Computed values

Compound & Case & Method & Remark & Result \\
\hline
bare (0001) surface of α-quartz SiO2, closed by siloxane bridges & one impact of a neutral 25 eV H atom, incident along the normal, aimed at a point 0.1 Å from the highest Si atom, on a line that passes 1.57 Å from O at the top and 1.51 Å from O 0.1 Å below the top, slab at 0 K, depths below the host's highest atom, negative above it & r2SCAN molecular dynamics & the pseudopotentials make the closest collision's repulsion too low; one trajectory, not a mean & projectile depth at 0.1 fs -2.41 Å; projectile depth at 1 fs -1.78 Å; projectile depth at 2 fs -1.15 Å; projectile depth at 2.9 fs -0.54 Å; projectile depth at 4.1 fs -0.06 Å; projectile depth at 4.6 fs -0.18 Å \\
rearranged form of bare β-Si3N4(0001) & one impact of a neutral 25 eV N atom, incident along the normal, on a line that passes 1.78 Å from N 0.8 Å below the top and 0.46 Å from Si 1.9 Å below the top, slab at 0 K, depths below the host's highest atom, negative above it & r2SCAN molecular dynamics & one trajectory, not a mean & projectile depth at 22.6 fs 0.83 Å; projectile depth at 29 fs 0.69 Å; projectile depth at 42.4 fs 0.31 Å; projectile depth at 93.9 fs -0.74 Å; projectile depth at 162.5 fs -1.28 Å; projectile depth at 219.4 fs -0.63 Å \\